Computed values

formula  system  method  remark  initial-state In 1s core-level shift (CLS) from the mean In binding energy in the defect-free film [eV]  In 1s binding energy shift without final-state effects, relative to the same atom in the absence of the defect [eV]
amorphous InGaO_x (In/Ga = 1/2)  In atom (with a share of the trapped electrons; neighbours O at 2.17, 2.23, 2.32 and 2.55 Å; nearest metal In at 2.86 Å; 4.03 Å from the defect) at an O vacancy holding one H (charge -1; as H on metal; the missing O was bonded to 3 Ga; nearest metals Ga at 1.9 Å, Ga at 2.1 Å, Ga at 2.4 Å, Ga at 2.7 Å and Ga at 3.4 Å)  r²SCAN  not checked against measurements; a learned potential made the glass; it may ionize in a larger cell; metals trap two of the electrons, and in HSE06 such forms are almost never as stable as charge +1; without the cell's charged background, about 0.2 eV higher per unit of positive charge; with the core hole its sign may differ  0.26  -0.27